Computed values

| Crystal | Symmetry | System | Method | Remark | Result |
|---|---|---|---|---|---|
| rutile TiO2 with 1 Si for Ti in 8 formula units | - | (101) film clamped to the lattice of SnO2, space group P1 | PBEsol | not checked against measurements | lowest zone-centre optical mode frequency (24-atom cell, LO–TO splitting neglected) 70 cm⁻¹; frequency of the hardest optical Γ mode in the 24-atom cell with no LO-TO correction 816 cm⁻¹ |
| TaN(100) (cubic, clean, distorted) | - | Al atom (bonded to 3 C, and to N of the surface) of intact adsorbed AlMe3, coverage 0.65 per nm² | r2SCAN ΔSCF on r2SCAN+rVV10 geometries | not checked against measurements; the thin slab distorts; the surface is metastable, as it has a lower form; the slab is probably too thin, so it may be 0.4 eV off | core-level Al 2p3/2 binding-energy shift (relative to Al bonded to 3 C in gaseous AlMe3, after adding the adsorbate-free surface's work function) -2.16 eV; initial-state part of the Al 2p3/2 shift (relative to Al bonded to 3 C in gaseous AlMe3, after adding the adsorbate-free surface's work function) 0.34 eV; final-state (screening) part of the Al 2p3/2 shift (relative to Al bonded to 3 C in gaseous AlMe3, after adding the adsorbate-free surface's work function) -2.50 eV |
| reaction Ru(Me-amd)2(CO)2* → Ru(Me-amd)(CO)2* + Me-amd* on Ru(0001) precovered with 10.1 H per nm² | - | 1.59 nm² cell, Me-amd: N,N'-dimethylacetamidinate | rev-vdW-DF2 | the search may have missed a lower arrangement of the layer; DFT didn't follow the whole path | r(Ru···N) of the scissile bond in the transition structure 2.13 Å; ν_imag of the transition state (magnitude, slab frozen) 80 cm⁻¹; net QTAIM charge on the adsorbate in the transition state -0.85 e; zero-point energy correction to the forward activation energy -0.04 eV |
| the reaction AlHI* → AlI* + H* on Al-terminated Al3Ti(110) | - | - | harmonic transition-state theory on RPBE//rev-vdW-DF2 | - | 200 °C forward rate constant, log10(k/s⁻¹) 10.0; 300 °C forward rate constant, log10(k/s⁻¹) 10.6; 400 °C forward rate constant, log10(k/s⁻¹) 11.0; log10 of the backward rate constant in site⁻¹ s⁻¹ at 300 °C and unit coverages 11.3 |
| a-In–Ga–Zn–O with cation ratio In:Ga:Zn = 3:1:1 | - | O atom (bonded to 3 In; 3.27 Å from the defect) at an O vacancy holding one H (charge +1; as H on metal; the missing O was bonded to 2 In and 2 Zn; nearest metals Zn at 2.0 Å, In at 2.1 Å, In at 2.4 Å, Zn at 2.6 Å and Zn at 3.1 Å) | HSE06 on r2SCAN geometries | such values missed their lab check; a learned potential made the glass | ¹⁷O C_Q 6.46 MHz |
| pentatitanium trisilicide | P63/mcm | Ag dopant on a Si site (AgSi) | optB86b-vdW on r2SCAN geometries | not checked against measurements | dissolution energy of Ag with elemental bulk Ag and Si as reference states 2.82 eV |
| Zn–O cleavage by HCl(aq) in Zn(OH)(H2O)2–OGa(OH)2(H2O) (In, Ga, Zn or Sn oxide model cluster, e.g. for IGZO or ITO) | - | 3 further explicit waters, etchant at 1 mol/L, its parts already together, a path on which the metal first binds the new group | LC-ωPBE-D3(BJ)/SMD//B3LYP-D4 | this method missed its lab check; the metal has fewer neighbors than in many solids, so may react far more easily than its film; the metal may hold too few waters; ωB97M-V's barriers on metals are below measured ones; forms with a further bridge, which can be much lower, were left out | Gibbs free energy barrier at 25 °C (largest rise from the reactants or any preceding minimum) 27.9 kJ mol⁻¹; log10 of the Eyring rate constant per bond (s⁻¹) at 25 °C and 1 M preassociated etchant 7.9 |
| gas-phase dissociative ionization e⁻ + TiCp2Me2 → TiCp2Me + CH3⁺ + 2 e⁻ | - | - | B2GP-PLYP-D3(BJ)//ωB97X-D3(BJ) | not checked against measurements | minimum energy thermochemically required for the reaction at 0 K 11.74 eV |
| β-Si3N4(0001) with 6.0 NH2 and 6.0 NH per nm² | - | etch step (*N)2(*NH)ZrF + HF(g) + H2O(g) → (*N)2ZrF2···*NH2 + H2O(g) (HF adding across the Zr-N back bond (to *NH), with H2O as the proton's relay; Zr in place of the reacting Si atom; the site also has a dative bond to *NH), 1.50 nm² cell | HSE06-D3(BJ)//r2SCAN+rVV10 with a ωB97M-V cluster correction | r2SCAN+rVV10 missed its lab check on barriers | forward barrier from the adsorbed state 0.51 eV; saddle-point energy relative to the separated-reactant asymptote -0.73 eV; reverse activation barrier with respect to the adsorbed final state 1.30 eV |
| amorphous HfO2 surface bearing 6.7 OH groups per nm² | - | reaction O-H* + Hf(MeCp)2Me2 → O-Hf(MeCp)2Me* + CH4 (Hf(MeCp)2Me2 = dimethylbis(methylcyclopentadienyl)hafnium) at a full inhibitor layer of butanethiol (bound by BuSH + OH* → C4H9S* + H2O; 3.3 per nm²), 1.19 nm² cell, gas at 10 Pa | transition-state theory on ωB97M-V//r2SCAN+rVV10 | not checked against measurements; a surface atom is drawn up, over an unknown barrier; an unconfirmed saddle; one patch of a glass that a learned potential made; with estimated vibrations | log10 of the net rate per site in s⁻¹ at 150 °C, for this reaction in the absence of competing ones -20.2; log10 of the net rate per site in s⁻¹ at 250 °C, for this reaction in the absence of competing ones -17.0; log10 of the net rate per site in s⁻¹ at 350 °C, for this reaction in the absence of competing ones -14.7 |
| initially clean (10-10) surface of AlN after 1.1 N per nm² have each been replaced by 3 Br | - | removal of one surface atom as AlBr3(g), 0.93 nm² cell | rev-vdW-DF2//r2SCAN+rVV10 | not checked against measurements; an upper bound | minimum removal energy over the sites sampled, any ligands coming from the surface 6.59 eV |
| hydrogenated amorphous silicon (a-Si:H) containing 10% hydrogen (H12Si108 supercell) | - | reaction Si-Si + H2 → Si-H + H-Si of one molecule with one Si-Si bond, at one 2.37 Å bond picked for a low transition state, with the attacked Si bonded to 4 Si, and the leaving Si to 4 Si at angles of 84°, 121° and 131° to the bond | r2SCAN on r2SCAN+rVV10 geometries | the same calculation in r2SCAN+rVV10 missed its lab check on reaction energies; a learned potential made the glass; some cells of the glass have a lower form | overall reaction energy from the free gas molecule and guest-free glass to the product (negative if downhill) 0.30 eV |
| gaseous SnCl(NH2)2 | - | name: diamidochlorotin | ωB97X-D3(BJ) | - | lowest Hirshfeld spin population of any NH2 ligand 0.17; maximum integrated Hirshfeld spin density on one amido group 0.21 |
| gaseous Ir(acac)(NH2)2(CO) | - | acac: acetylacetonate | ωB97X-D3(BJ) | - | net dipole moment 1.58 D |
| La3Ge3Cl2 | C2/m | r2SCAN structure, axes b < c < a | r²SCAN | without dispersion, so weakly bound layers or chains may lie too far apart | average carrier speed at the Fermi level 3.63 ×10⁵ m/s |
| monolayer WS2 on a polar monolayer of α-In2Se3-type Al2Se3 | - | 2×2 on √3×√3 cells, rotated by 30°, the polar layer strained to fit, as the polar layer's dipole switches from away from WS2 to toward it | HSE06 on r2SCAN+rVV10 geometries | not checked against measurements | valence-band offset shift Δ[E_v(WS2) − E_v(polar layer)] -1.926 eV; change in the WS2 conduction band edge measured from the polar layer's conduction band edge -2.016 eV; mean electrostatic potential shift Δφ at the atoms of WS2 minus that at the atoms of the polar layer 1.995 V |